Formula & Symmetry & Case & Theory & Remark & Result \\
\hline
GaAl$_{2}$InAs$_{2}$Sb$_{2}$ & Pm & - & PET-OMAD-S (machine-learned potential) & - & shear modulus (Hill average) 27.00 GPa; Young's modulus (Hill average) 69.50 GPa; highest zone-centre vibration of the computed cell 343.9 cm⁻¹; energy of mixing from InGa3As2Sb2 and InAl3As2Sb2 in the Pm structure 3.670 meV/atom \\
ZrNbCN(110) & P4/mmm & slab thickness = 4.5 Å & DFT (PBE) & - & density of states within about 0.2 eV of the Fermi level 0.430 states/eV per atom \\
gallium aluminum arsenide (GaAl$_{3}$As$_{4}$) & P$\bar{3}$m1 & (11$\bar{2}$0) slab, slab thickness = 5.6 Å & r2SCAN meta-GGA & - & ionization potential 5.28 eV \\
strontium zirconium oxide (SrZrO$_{2}$) & R3m & - & r2SCAN meta-GGA & - & formation energy -2.66 eV/atom \\
Zr3Si3N8 & Pm & - & DFT-LDA & doubtful: it includes the strain energy of another functional's geometry & formation energy -1.45 eV/atom \\
cobalt nickel silicide (CoNi$_{3}$Si$_{8}$) & C2/m & point defect $\mathrm{Pt_{Ni}}$ (site 2 of 2), 1 in every 9 substituted & DFT-LDA & - & density of states within about 0.4 eV of the Fermi level 0.208 states/eV per atom \\
SnGeO$_{4}$ & Pmmm & - & r2SCAN meta-GGA & - & calculated band gap 1.42 eV \\
Cu2Cd5 & P63/mmc & neutral H interstitial, 28-atom cell & vdW-DF & - & density of states within about 0.4 eV of the Fermi level 0.238 states/eV per atom \\